β-trisilicon tetranitride, P dopant on a N site (PN), charge +2, C3 symmetry by PBEsol at r2SCAN's lattice → bond length P-N (at the defect) 1.846 Å